[PBEsol] MnCo2Ge (space group Fm-3m), Ru substituting for Ge, 1 in 8: density of states within about 0.4 eV of the Fermi level = 0.566 states/eV per atom, spin polarisation near the Fermi level = 23.18 %, net spin moment of the cell = 43.07 μB, largest spin moment on one atom = 3.013 μB
[r2SCAN+SOC] tetragonal C8 Nb3 Ta5 (space group P4/mmm, #123), neutral Nb vacancy (V_Nb) (site 1 of 2), cell size N_atoms = 32: density of states within about 0.4 eV of the Fermi level = 0.312 states/eV per atom
[LDA] tetragonal Cu2 Ni1 Si1 (space group I-4m2, #119), neutral antisite Cu on the Ni sublattice (Cu_Ni), cell size N_atoms = 32: density of states within about 0.4 eV of the Fermi level = 0.398 states/eV per atom
[SOGGA11] Ti3Ir2Pd (space group P4/mmm): density of states within about 0.4 eV of the Fermi level = 1.121 states/eV per atom
[rev-vdW-DF2] monoclinic Ga6 N5 Sb1 (space group Pm, #6), neutral N vacancy (V_N) (site 5 of 5), cell size N_atoms = 24: density of states within about 0.4 eV of the Fermi level = 0.095 states/eV per atom
[PBEsol] monoclinic Hf2 N3 Ti1 (space group P21/m, #11), Zr substituting for Hf (Zr_Hf) (site 1 of 2), x_Zr = 25%: density of states within about 0.4 eV of the Fermi level = 0.352 states/eV per atom
[r²SCAN] rhombohedral Fe3 Ni4 Pt1 (space group R-3m, #166): density of states within about 0.4 eV of the Fermi level = 0.774 states/eV per atom, spin polarisation near the Fermi level = -66.44 %, largest spin moment on one atom = 3.059 μB
[r²SCAN] orthorhombic Ge4 Hf2 Mn3 (space group Fmmm, #69): density of states within about 0.4 eV of the Fermi level = 0.341 states/eV per atom, spin polarisation near the Fermi level = 12.66 %, largest spin moment on one atom = 2.496 μB
[HSE06] Hf5TiC3N3 (space group P3m1): density of states within about 0.4 eV of the Fermi level = 0.205 states/eV per atom
[HSE12s] monoclinic Ir8 Y3 Zr1 (space group Cm, #8), neutral Ir vacancy (V_Ir) (site 2 of 4), cell size N_atoms = 36 (remark: doubtful: the average over energy may be far from the value at the Fermi level itself, and can even change the other way): density of states within about 0.4 eV of the Fermi level = 0.567 states/eV per atom
[LDA] orthorhombic Nb1 Pd4 Ta1 (space group Cmmm, #65): density of states within about 0.4 eV of the Fermi level = 0.633 states/eV per atom
[HSE06] tetragonal As3 Ca2 Rh4 Ti1 (space group P-4m2, #115), neutral antisite Rh on the As sublattice (Rh_As) (5-fold site), cell size N_atoms = 30: density of states within about 0.4 eV of the Fermi level = 0.368 states/eV per atom
[r²SCAN] modified-fluorite RuO2, Si substituting for O (Si_O), x_Si = 6.25%: density of states within about 0.4 eV of the Fermi level = 0.528 states/eV per atom
[HISS] orthorhombic Ag4 As3 Sb1 Sr2 (space group C222, #21), Ge substituting for As (Ge_As) (8-fold site), sublattice concentration 1/9: density of states within about 0.4 eV of the Fermi level = 0.199 states/eV per atom
[PBEsol] Mo3 Nb1 S4 Se4, sheet: density of states within about 0.4 eV of the Fermi level = 0.353 states/eV per atom
[TM] IrIn3 (space group Cmcm): density of states within about 0.4 eV of the Fermi level = 0.387 states/eV per atom
[r²SCAN] Y10In3Sn3 (space group P-62m), Zn substituting for Sn, 1 in 6: density of states within about 0.4 eV of the Fermi level = 0.789 states/eV per atom
[PBEsol] tetragonal Bi1 Ga2 Ge1 (space group I-42d, #122): density of states within about 0.4 eV of the Fermi level = 0.479 states/eV per atom
[mTASK] tetragonal Al1 Mg4 Sn1 (space group P4/mmm, #123), neutral Al vacancy (V_Al), cell size N_atoms = 24: density of states within about 0.4 eV of the Fermi level = 0.233 states/eV per atom
[PBEsol] tetragonal As1 Ca1 Ni2 Si1 (space group I4mm, #107), neutral antisite As on the Ni sublattice (As_Ni), cell size N_atoms = 25: density of states within about 0.4 eV of the Fermi level = 0.500 states/eV per atom
[r2SCAN+D3(BJ)] monoclinic Nb1 S4 Te4 W3 (space group Pm, #6): density of states within about 0.4 eV of the Fermi level = 0.371 states/eV per atom
[r²SCAN] monoclinic Au1 Mn1 Se4 (space group P2/m, #10), Cd substituting for Mn (Cd_Mn), x_Cd = 12.5%: density of states within about 0.4 eV of the Fermi level = 0.356 states/eV per atom, spin polarisation near the Fermi level = -15.25 %, net spin moment of the cell = 18.16 μB, largest spin moment on one atom = 3.111 μB
[r²SCAN] Au6AgSn8 (space group R-3), As substituting for Sn (6-fold site), 1 in 16: density of states within about 0.4 eV of the Fermi level = 0.383 states/eV per atom
[rVV10] HfZrTaTe6 (space group Cm): density of states within about 0.4 eV of the Fermi level = 0.495 states/eV per atom
[r²SCAN] monoclinic Bi1 Ge2 Sb1 Te6 (space group Cm, #8): density of states within about 0.4 eV of the Fermi level = 0.335 states/eV per atom
[SOGGA] tetragonal Au1 In2 Ti1 (space group P4/mmm, #123): density of states within about 0.4 eV of the Fermi level = 0.529 states/eV per atom
[LDA] trigonal Co4 Fe3 Pd3 (space group P3m1, #156), Cu substituting for Pd (Cu_Pd) (site 3 of 3), x_Cu = 16.7%: density of states within about 0.4 eV of the Fermi level = 1.314 states/eV per atom, spin polarisation near the Fermi level = -41.14 %, net spin moment of the cell = 30.39 μB, largest spin moment on one atom = 2.618 μB
[r2SCAN+D3(BJ)-ATM] tetragonal Ga1 Si2 Ti5 (space group I4/mcm, #140): density of states within about 0.4 eV of the Fermi level = 1.021 states/eV per atom
[PBEsol] tetragonal Nb1 Ni9 Si2 (space group P4/mmm, #123), Sb substituting for Si (Sb_Si), sublattice concentration 1/8: density of states within about 0.4 eV of the Fermi level = 0.553 states/eV per atom
[HSE06] triclinic Ag1 Cu3 In1 (space group P-1, #2): density of states within about 0.4 eV of the Fermi level = 0.234 states/eV per atom
[r2SCAN+SOC] orthorhombic Ga4 La2 Mg1 Zn3 (space group C222, #21): density of states within about 0.4 eV of the Fermi level = 0.308 states/eV per atom
[PBEsol] HfZrTaS6 (space group P3m1), Cr substituting for Ta, 1 in 4 (remark: doubtful: the run may have ended in a false, metastable or unconverged electronic or spin state): density of states within about 0.4 eV of the Fermi level = 0.326 states/eV per atom, net spin moment of the cell = 0.000 μB, largest spin moment on one atom = 0.000 μB